Simulation summary

compound  symmetry  system  functional  remark  result
a-In-Zn-O (cation ratio In:Zn = 1:3)  -  In atom (bonded to 6 O at 2.07 to 2.33 Å), pristine, quenched model 5  HSE06 on r2SCAN geometries  such values missed their lab check, which had only other elements; a learned potential made the glass  ¹¹⁵In nuclear quadrupole coupling constant (C_Q) -171 MHz
the aqueous cleavage of the Si-O bond of Si(CH3)(OH)2-OSi(OH)3 (a cluster model of a low-k organosilicate) by water (helped by NH3)  -  3 further explicit waters, etchant at 1 mol/L, associative path  ωB97M-V/C-PCM//B3LYP-D4  this method missed its lab check; the change with temperature is unreliable  common logarithm of the transition-state theory (TST) rate per bond per second in 1 molar etchant at 80 °C -0.8
thermal ALD of Co on Co(0001) from Co(CO)3(NO), then O2, then CH3OH  -  doses: 10 Pa for 2 s then 100 Pa for 10 s then 100 Pa for 10 s, with 5 s purges  a mean-field microkinetic model on rev-vdW-DF2 (worse than guessing on published processes)  this model missed its lab check; may miss an oxide, with no Hubbard U; the model has no sink for the precursor's carbon, so any that stays limits growth; unlimited, CVD-like growth from an endless supply of gas, with solid Co3O4 favoured  net Co atom uptake per ALD cycle at 200 °C 0.17 atoms/nm²
H interstitial defect in a low-density amorphous InGaZnO4 network (5.24 g cm⁻³)  -  simulation cell of 168 atoms, sample ID 8  r2SCAN + transition-state theory  a learned potential made the glass; not checked against measurements  kinetic isotope effect for diffusion, DH/DD, at 100 °C 1.0; kinetic isotope effect for diffusion, DH/DD, at 200 °C 1.1; kinetic isotope effect for diffusion, DH/DD, at 300 °C 1.1; kinetic isotope effect for diffusion, DH/DD, at 400 °C 1.2
the reaction SiH3N(C(CH3)(NCH(CH3)2))(CH(CH3)2)* → SiH2N(C(CH3)(NCH(CH3)2))(CH(CH3)2)* + H* on Cu(111)  -  -  rev-vdW-DF2  this method missed its lab check  ETS relative to the gas-phase reactant -0.86 eV
conversion of adsorbed Ir(acac)3 into adsorbed Ir(acac)2 plus adsorbed acac on Ir(211) covered beforehand with 1.1 acac per nm²  -  1.82 nm² cell, acac: acetylacetonate  rev-vdW-DF2  this method missed its lab check on clean surfaces' barriers; DFT didn't follow the whole path; the clean surface's value is doubtful; it binds differently on the clean surface  TS energy shift, covered minus clean surface, gas-referenced 0.59 eV
a-In-Ga-O (cation ratio In:Ga = 2:1)  -  O atom (neighbours Ga at 1.98 Å (which has 5 O), In at 2.11 Å (6 O), In at 2.16 Å (6 O), In at 2.19 Å (6 O)), defect-free, melt-quenched sample 5, broadened by 1 eV, energy scale aligned to the experimental peak of ZnO  r2SCAN with a full core hole  not checked against measurements; a learned potential made the glass  O K-edge absorption cross section at the 1st of 3 peaks 1.28 Mb; O K-edge XANES peak height (absolute cross section, 2nd of 3 peaks) 0.81 Mb; O K-edge XANES peak cross-section (peak 3 of 3) 0.77 Mb
MgZn7Se8  F-43m  Bi on Mg's site, an ordered alloy  r2SCAN  -  bismuth Bader net charge at a total defect charge of +1 1.10 e